First-principles data

Cu substituting for Al at the metastable form of the coincidence interface of Al-terminated θ-CuAl2(001) with Ta-terminated WC-type TaN(0001), most stable site, antisite density one per 1.08 nm², cells matched 3:15 at the surfaces, in-plane twist 15°, TaN strains 0.1% and -3.7% by r2SCAN (remark: an idealized interface, with no sites tried inside the TaN; the clean interface may be only metastable) => nearest-neighbor Cu-Al distance from the antisite atom 2.48 Å, d_min(Cu-Cu) from the antisite atom 2.49 Å, nearest-neighbor Cu-Ta distance from the antisite atom 2.65 Å, Voronoi volume of the Cu antisite 15.6 Å^3